Q: What does r2SCAN meta-GGA give for CaAs₂O₆ (P-31m)?
A: The density is 4.59 g/cm³, the energy above competing phases is -73 meV/atom and the cohesive energy is 4.70 eV/atom.

Q: What does r2SCAN meta-GGA give for NbSb (Cmcm)?
A: The density is 8.65 g/cm³, the energy above competing phases is 69 meV/atom, the cohesive energy is 4.77 eV/atom and the states at Fermi level is 0.44 per eV per atom.

Q: What does r2SCAN meta-GGA give for Mg₂Ge₃O₈ (P6₃mc)?
A: The density is 4.91 g/cm³, the energy above competing phases is 55 meV/atom and the cohesive energy is 5.08 eV/atom.

Q: What does r2SCAN+rVV10 give for BaMg5Sb4 (P-3m1)?
A: The density is 4.27 g/cm³, the energy above competing phases is 12 meV/atom and the cohesive energy is 2.96 eV/atom.